Computed values

1. (Zn, H) co-doped rutile TiO2 (1 Ti-site Zn and 2 interstitial H in 16 f.u.), lowest arrangement found, stress-free, space group P-1, the ideal rutile cell's axes a ≤ b, single domain at 0 K and fixed strain: LDA (remark: the same calculation in r2SCAN+rVV10 missed its lab check; the rutile cell can't hold a distortion that may lower it; functionals disagree over twofold along one direction; functionals disagree on whether it's polar; undoped rutile TiO2 comes out much too soft) minimum eigenvalue of the total (electronic + ionic) dielectric tensor 86.7, intermediate principal static dielectric constant 113, max. principal static k-value 213